DFT results

VPdSi in P-62m by vdW-DF-C09 (remark: not the ground state; doubtful: it includes the strain energy of another functional's geometry) -> formation energy -0.45 eV per atom
TaNbAsBi in Imm2, under an applied pressure of 7.5 GPa by rSCAN -> theoretical band gap 0.00 eV
Rb4VS4 in P-43m by MACE-MPA-0 (machine-learned potential) -> lowest optical phonon at the zone centre (negative if imaginary) 20.89 cm⁻¹
B2 ruthenium monosilicide, under biaxial strain of +1.5% in the (110) plane by DFT (r2SCAN) -> density of states within about 0.2 eV of the Fermi level 0.111 states/eV per atom, energy relative to the unstrained cell 7.128 meV/atom, mean in-plane stress, positive in tension 6.252 GPa
HgZn3S2Te2 in P3m1 by PET-OMat-S (machine-learned potential) -> volume 26.4 Å³ per atom
CdMn2SiO6 in P-3m1 by PET-OMat-S (machine-learned potential) (remark: not the ground state) -> volume 11.5 Å³ per atom
fcc cobalt by DFT (LDA) -> density 9.733 g/cm³, mean distance to the nearest neighbour 2.423 Å, lattice constant a 3.426 Å, mean distance from the Co site to its 12 nearest neighbours 2.423 Å [experiment: density 8.79 g/cm³ (cubic, X-ray), a = 3.548 Å (β, fcc, in vacuo)]
TlZnCoF6 in P-31c by PBE+U -> volume 13.7 Å³ per atom